Computed values

A neutral Sn-on-Hf antisite (site 3 of 3) in Hf3SnSSe7 [P3m1] (36-atom cell) was studied in HSE06+D3(BJ), where its calculated widest gap near the Fermi level equals 0.707 eV and its calculated gap between filled and empty levels equals 0.707 eV.

Within HSE06, an arsenic-for-oxygen substitution (AsO) in ilmenite MgTiO3 (1 in 24) is found to have a calculated widest gap near the Fermi level of 1.859 eV, a calculated gap between filled and empty levels of 1.859 eV, a net spin moment of the cell of 1 μB and a largest spin moment on one atom of 0.409 μB. In the lab, undoped MgTiO3 (geikielite, R-3) shows a band gap of 3.7 eV.

A silicon-for-gallium substitution (SiGa) in ordered Sc0.75Ga0.25N [C2/m, monoclinic] (1 in 4) was studied in HSE06, where its calculated widest gap near the Fermi level equals 1.533 eV and its calculated gap between filled and empty levels equals 0.000 eV.

A neutral S vacancy in CdHgS2 [I-42d] (32-atom cell) was studied in DD-RSH-CAM, where its calculated widest gap near the Fermi level equals 2.066 eV and its calculated gap between filled and empty levels equals 2.066 eV.

Hg1 O3 Zn2 [Fdd2, orthorhombic] was studied in PBEsol0 (remark: doubtful), where its calculated widest gap near the Fermi level equals 1.440 eV.

A titanium-for-zirconium substitution (TiZr) (8-fold site) in Ge1 O8 Zr3 [I-42m, tetragonal] (1 in 12) was studied in HSE06, where its calculated widest gap near the Fermi level equals 4.122 eV and its calculated gap between filled and empty levels equals 4.122 eV.

Al substituting for Zn (site 2 of 3) in Mg2Zn5Te7 [Imm2] (1 in 10) was studied in HSE06, where its calculated widest gap near the Fermi level equals 2.151 eV and its calculated gap between filled and empty levels equals 0.000 eV.

A germanium-for-bismuth substitution (GeBi) (8-fold site) in Bi3 Br1 O4 [P4/mmm, tetragonal] (1 in 12) was studied in vdW-DF, where its calculated widest gap near the Fermi level equals 1.078 eV and its calculated gap between filled and empty levels equals 0.143 eV.